Q: What does RPBE give for an As dangling bond, one As, one Ga and one In backbond, near the Al2O3/In0.5Ga0.5As(001) interface with As-terminated In0.5Ga0.5As (1.4 Å into the In0.5Ga0.5As from interface 2, the lower As-terminated (001) face of In0.5Ga0.5As against Al2O3, total charge 0, reaction: As-H → H in one of that atom's back bonds) (remark: one path at one site in one model; the bonds that change differ from those named; the reactants have a lower arrangement; not checked against measurements)?
A: The activation barrier in the forward direction is 0.44 eV and the reaction energy is -0.78 eV.

Q: What does LAK on r2SCAN geometries give for an O atom (bonded to 1 Ga and 3 Zn; 2.77 Å from the defect) at interstitial H (charge -1; as H on metal; nearest metals Zn at 1.7 Å, Zn at 1.8 Å, Zn at 2.3 Å, Zn at 2.4 Å and Zn at 2.7 Å) in amorphous gallium zinc oxide with an atomic Ga:Zn ratio of 1:1 (remark: such values missed their lab check; a learned potential made the glass; usually not the lowest form at this charge; includes a lasting rearrangement of the glass)?
A: The NQCC C_Q for ¹⁷O is 3.34 MHz.